Formula  Space group  System  Theory  Remark  Result
O vacancy near the o-Hf0.5Zr0.5O2(100)/a-Al2O3 interface  -  2.3 Å into the amorphous Al2O3 from interface 1, at a site bonded to 3 Al  r²SCAN  one site in one model; a metastable level in HSE06; the same calculation in HSE06 missed its lab check  trap energy above the o-Hf0.5Zr0.5O2 valence band maximum, +1/0 transition 2.91 eV
polar Pca2₁ phase of ZrO2 with 12.5 cat.% Gd and compensating vacancies on 3.12% of O sites  -  clamped to the polar phase's (001) plane at -2% biaxial strain, in its own lowest orientation, one quasi-random Zr28Gd4O62 cell  LDA  not checked against measurements  shortest edge length of the pseudo-cubic unit cell 4.963 angstrom; intermediate-length cell edge in the pseudocubic setting 5.124 angstrom; largest pseudocubic lattice parameter 5.275 angstrom
reactant complex for gas-phase abstraction from Hf(CH3O)4 by NH2 to give Hf(CH3O)3(HCHO) and NH3  -  doublet  ωB97X-D3(BJ)  -  carbon–hydrogen distance for the bond that the reaction cleaves 1.11 angstrom; C–H Mayer BO (bond cleaved in the reaction) 0.97; N-H bond distance (bond that forms during the reaction) 4.27 angstrom; Mayer bond order (MBO) of the N–H bond created during the reaction 0.00
bare ZnO(10-10) in the wurtzite structure  -  ordered monolayer of the amine C10H6F17N (R-NH2 → RNH2*, R = 1H,1H,2H,2H-perfluorodecyl), 2.98 molecules per nm², 1 per cell  rev-vdW-DF2  this kind of calculation missed its lab check  monolayer height, measured from the uncoated surface's highest atom to the molecules' highest atom with H omitted 11.8 angstrom
a single Ni adatom at a close-packed step of Nb(110)  -  -  r2SCAN+rVV10  this method missed its lab check on metal adatoms; the program warned about an electronic state; the slab's magnetism may be an artefact  step-foot adsorption energy, E_ads = E(slab+atom) − E(slab) − E(atom) -5.032 eV
bare Rh(111)  -  band of the C-C stretch of CH bonded to two C and Rh (mixed with the bend of CH bonded to two C and Rh; the highest in wavenumber of 3 such; 2 modes per cell) at the reacting site after the step RuCp2 → Ru(C5H5)* + C5H5*, 1.0 nm² cell  r2SCAN+rVV10  such values missed their lab check in r2SCAN+rVV10; the product may have lower forms  harmonic vibrational frequency of the band's lowest mode 1285 cm-1; ω_harm (highest mode of the band) 1315 cm-1
supported Nb_2 cluster on a single layer of WS2  -  unreacted with the surface  r2SCAN+rVV10  this method missed its lab check  E_upright/heaped − E_flat 1.07 eV
BN  F-43m  B_N, charge +4, C3v symmetry  r²SCAN  -  average distance between the defect B atom and 3 neighboring N atoms 1.580 angstrom; total spin moment m_spin 0 μB
Ga-O bond breaking by acid hydrolysis (H3O⁺, aqueous) in the Ga(OH)F(H2O)-OGa(OH)2(H2O) cluster model of Ga2O3  -  3 further explicit waters, etchant at 1 mol/L, hydrolysis  LC-ωPBE-D3(BJ)/SMD//B3LYP-D4  this method missed its lab check; includes the metal's uptake of water; the metal may hold too few waters; forms with a further bridge, which can be much lower, were left out  Gibbs free energy of the reactant complex relative to the separated reactants at 25 °C -26.1 kJ mol⁻¹; Gibbs energy of activation Δ‡G from separated reactants (gallium–oxygen bond cleavage, T = 25 °C) 25.4 kJ mol⁻¹; free energy of the product complex with respect to the isolated reactants at 25 °C -16.5 kJ mol⁻¹
a-GaZnO (Ga:Zn = 1:1)  -  O atom (bonded to 1 Ga and 2 Zn; to 1 Ga and 3 Zn without the defect; 2.77 Å from the defect) at an O vacancy holding one H (charge +1; as H on metal; the missing O was bonded to 1 Ga and 3 Zn; nearest metals Zn at 1.7 Å, Zn at 2.0 Å, Ga at 2.1 Å, Zn at 2.9 Å and Ga at 3.4 Å)  r²SCAN  not checked against measurements; a learned potential made the glass; without the cell's charged background, about 0.2 eV higher per unit of positive charge; with the core hole its sign may differ  O 1s BE shift (initial state only) vs. mean O BE of the defect-free film 0.35 eV; ΔEB(O 1s, initial state) with respect to the same site in the defect-free cell 0.12 eV
[Au(C3H2O4)(OH)]²⁻ in aqueous solution  -  linear, singlet, ligand bound by 1 carboxyl O; ligand, in any protonation state: malonate  ωB97M-V/SMD//B3LYP-D4 with no outer waters  -  IAO-derived charge on the gold atom 0.46 e; intrinsic atomic orbital charge on the malonate ligand -1.76 e; intrinsic atomic orbital (IAO) charge of the hydroxo ligand -0.70 e; IAO charge on the most positive H 0.378 e
InP  F-43m  recoiling In atom, bonded to 4 P, 144-atom cell at 0 K, kicked along [0.27 -0.77 1], 48° from pointing at a bonded neighbour, on a line that passes 1.0 Å from the In atom 4.0 Å ahead, one trajectory after a recoil of 15.7 eV  r2SCAN molecular dynamics  -  kinetic energy of the primary knock-on atom at 837.73 fs 0.09 eV
gaseous Pt(acac)2  -  name: bis(acetylacetonato)platinum  G0W0@ωB97X-D3(BJ)//ωB97X-D3(BJ)  not checked against measurements  electron binding energy of occupied level 1, numbered downward from the highest with degenerate levels taken together 7.7 eV; electron binding energy of occupied level 2, numbered downward from the highest with degenerate levels taken together 8.2 eV; electron binding energy of occupied level 3, numbered downward from the highest with degenerate levels taken together 8.3 eV; electron binding energy of occupied level 4, numbered downward from the highest with degenerate levels taken together 8.8 eV; electron binding energy of occupied level 5, numbered downward from the highest with degenerate levels taken together 8.9 eV; electron binding energy of occupied level 6, numbered downward from the highest with degenerate levels taken together 9.5 eV
the aqueous cleavage of the Sc-O bond of Sc(OH)2(H2O)-OSi(OH)3 (a cluster model of a silicate of Sc) by H3PO4  -  3 further explicit waters, etchant at 1 mol/L, a path on which the metal first binds the new group  ωB97M-V/SMD//B3LYP-D4  this method missed its lab check; includes the metal's uptake of water; the metal may hold too few waters; forms with a further bridge, which can be much lower, were left out  product complex (PC) electronic energy relative to infinitely separated reactants -176.9 kJ mol⁻¹
a rearranged form of bare C54-TiSi2(001), after adsorbing 15.3 N per nm²  -  1.57 nm² cell  r2SCAN+rVV10  a rebuilt layer, which a real surface needn't reach; from a provisional projection  average ICOHP of intact back bonds to Si and Ti before modification, for surface Ti that bonds to 1 added N -1.57 eV; avg. ICOHP of intact Ti–Si/Ti–Ti back bonds, after modification, surface Ti with 1 added N -1.49 eV
2H-MoS2  P6_3/mmc  nearest-neighbor W_Mo–N_S pair, 2H polytype, at the measured lattice, charge -1, Cs symmetry, atom: the defect's N, with 1 W and 2 Mo as neighbours  r²SCAN  -  largest eigenvalue of the on-site force-constant matrix (all other atoms held fixed) 17.4 eV/Å²; on-site IFC (intermediate axis, other atoms fixed) 15.4 eV/Å²; minimum principal value of the onsite force-constant tensor Φii (all other atoms clamped) 14.6 eV/Å²
gaseous GeCl3(NMe2)  -  name: trichloro(dimethylamino)germane  binary-encounter-Bethe (BEB) theory on G0W0 levels//ωB97X-D3(BJ)  this method missed its lab check  peak electron-impact total ionization cross section (TICS) 21.2 Å²
gas-phase ion-pair formation e⁻ + V(O)Et3 → V(O)Et2⁻ (rearranged) + C2H5⁺ + e⁻  -  -  B2GP-PLYP-D3(BJ)//ωB97X-D3(BJ)  not checked against measurements  thermochemical threshold at 0 K 9.58 eV
a-GaZnO (Ga:Zn = 5:1)  -  O atom (bonded to 2 Ga and 1 Zn; 2.82 Å from the defect) at an O vacancy holding one H (charge +1; as H on metal; the missing O was bonded to 2 Ga and 1 Zn; nearest metals Ga at 2.0 Å, Ga at 2.0 Å, Zn at 2.6 Å, Ga at 3.1 Å and Ga at 3.3 Å)  LAK on r2SCAN geometries  such values missed their lab check; a learned potential made the glass  C_Q (e²qQ/h) of ¹⁷O 5.19 MHz
GaAs  -  Ni_i, neutral  HSE06 (partly with r2SCAN force constants) + T-matrix  not checked against measurements  first (lowest) phonon-scattering resonance frequency, from phase shifts, whether sharp or broad 1.8 THz
neutral aqueous hydrolysis of Si(OH)F2–OSiH3 (a cluster mimicking SiO2) at the Si–O bond  -  6 further explicit waters, in pure water, an alternative to the lowest path found, associative path  ωB97M-V/SMD//B3LYP-D4  this method missed its lab check  largest free energy barrier at 25 °C measured from the reactants or any preceding minimum 37.0 kJ mol⁻¹
A-La2O3  -  nearest-neighbor V_La–F_O pair, charge -3, spin 1/2, on the O site with 4 La at a mean 2.39 Å, about Cs symmetry, nucleus: La with 7 O at 2.32 to 2.72 Å, 6.75 Å from the atom with the most spin  r2SCAN on HSE06 geometries  -  atomic spin population (Voronoi partitioning) 0.006 electrons
Si–Si bond rupture in aqueous medium with OH⁻ as the etching species (silicon represented by the cluster Si(SiH3)F2–SiH3)  -  2 further explicit waters, etchant at 1 mol/L, associative path  ωB97M-V/SMD//B3LYP-D4  this method missed its lab check  electronic complexation energy (reactant complex minus separated reactants) -19.0 kJ mol⁻¹; electronic energy of the first intermediate (adduct) relative to the separated reactants -136.7 kJ mol⁻¹; second-transition-state electronic energy ΔE measured from the isolated reactants (Si–Si bond scission) -88.1 kJ mol⁻¹; E_elec rel. to isolated reactants (2nd intermediate, bond broken, new group on centre) -91.5 kJ mol⁻¹; electronic energy change from the separated reactants to transition state 3 (hydrogen transfer) -82.4 kJ mol⁻¹; product complex (PC) electronic energy relative to infinitely separated reactants -243.8 kJ mol⁻¹
Pca2₁ ZrO2 with 6.25% Sc on cation sites and 3.12% H on anion sites  -  stress-free, one quasi-random Zr30Sc2O62H2 cell  LDA  not checked against measurements  B_VRH 220 GPa; isotropic aggregate shear modulus, (GV + GR)/2 106 GPa
amorphous In-Ga-Zn oxide (In:Ga:Zn = 1:3:2)  -  O atom (bonded to 1 In and 2 Ga; 2.91 Å from the defect) at interstitial H (charge -1; as H on metal; nearest metals Zn at 1.8 Å, In at 2.0 Å, Zn at 2.0 Å, Ga at 3.1 Å and Zn at 3.6 Å)  r²SCAN  such values missed their lab check; a learned potential made the glass; usually not the lowest form at this charge; includes a lasting rearrangement of the glass  C_Q (e²qQ/h) of ¹⁷O 5.30 MHz; quadrupolar asymmetry parameter ηQ 0.45
(Mg,Ta)-codoped Hf0.5Zr0.5O2 in the non-polar Pbcn phase, with Mg on 6.25% and Ta on 12.5% of cation sites  -  stress-free, one quasi-random Hf13Zr13Ta4Mg2O64 cell  HSE06 on r2SCAN+rVV10 geometries  not checked against measurements  shift of the highest occupied level from its position in the polar Pca2_1 phase, using anion alignment -0.20 eV; conduction band minimum relative to that of the polar Pca21 phase (aligned at the anions) 0.11 eV
reaction Ta(N(CH3)2)4(NH)* + H* → Ta(N(CH3)2)3(NH)* + HN(CH3)2* on N-terminated ε-TaN(10-11)  -  -  RPBE//rev-vdW-DF2  -  barrier height from the separately adsorbed reactants 2.14 eV
beta-Ga2O3  C2/m  nearest-neighbor Li_i–Be_Ga pair, in its lowest form at each charge  DD-r2SCAN  the supercell may bias an open shell's anisotropy; not checked against measurements  strain derivative of the defect formation energy, dE_f/dε, for biaxial tension in the (001) plane, q = +1, EF at the VBM 32 meV/%; dE^f/dε under [100] uniaxial tension, charge state +1, EF = EV -79 meV/%
amorphous In-Ga-Zn oxide (In:Ga:Zn = 3:2:1)  -  In atom (bonded to 5 O; to 6 O without the defect; 2.73 Å from the defect) at an O vacancy holding one H (charge +1; as H on metal; the missing O was bonded to 2 In, 1 Ga and 1 Zn; nearest metals Ga at 1.9 Å, Zn at 2.1 Å, In at 2.3 Å, In at 2.7 Å and In at 3.2 Å)  r²SCAN  not checked against measurements; a learned potential made the glass; without the cell's charged background, about 0.2 eV higher per unit of positive charge; with the core hole its sign may differ  In 1s BE shift (initial state only) vs. mean In BE of the defect-free film 0.31 eV; ΔEB(In 1s, initial state) with respect to the same site in the defect-free cell 0.00 eV
near-interface oxygen vacancy at SiO2/4H-SiC(1-100)  -  1.3 Å into the amorphous SiO2 from interface 1, at a site bonded to 2 Si  TASK  one site in one model; a metastable level in HSE06; its rebonding leaves an atom further out short of a bond; not converged with the cell's size; the same calculation in HSE06 missed its lab check  thermodynamic transition level ε(+2/+1) relative to the 4H-SiC valence band maximum 0.45 eV
4H-SiC  -  nearest-neighbor H_i–B_C pair, on the quasi-cubic site of C, net spin 1 μB at charge -1 and 0 μB at charge -2  HSE06 + one-dimensional multiphonon theory  one charge is never the lowest (negative U); the pair isn't bound at some charges; one vibration describes it poorly; such values missed their lab check badly, and real capture can be far faster  σn (direct multiphonon, 300 K, q = -1) 4.4e-19 cm²; σn (direct multiphonon, 150 K, q = -1) 2.8e-20 cm²; σn (direct multiphonon, 450 K, q = -1) 2.5e-18 cm²; electron capture coefficient Cn at room temperature by direct multiphonon capture, initial charge state -1 8.6e-12 cm³/s; local Arrhenius activation energy of the electron-capture cross-section σn at about 300 K, trap charge -1 before capture 0.12 eV
clean (0001)-oriented α-Al2O3 surface  -  surface O atom (bonded to Al, and to W of the adsorbate; 1.4 Å above the adsorbate-free surface's top heavy atom) beside reacted WOCl4 (split into Cl2OW (on Al and O) and 2 × Cl (on Al)), coverage 0.73 per nm²  r2SCAN on r2SCAN+rVV10 geometries  other products may be lower; less sure, as electrons probably drifted into a level that the hole pulls down  O Bader charge (core-hole state, incl. hole charge) -0.70 e